DFT results

Calculations on Zn_Al in Ba2AlSbO6 (space group Fm-3m) (1 in 4) with DFT (LDA) (remark: doubtful: it includes the strain energy of another functional's geometry) yield a substitutional energy of 5.46 eV.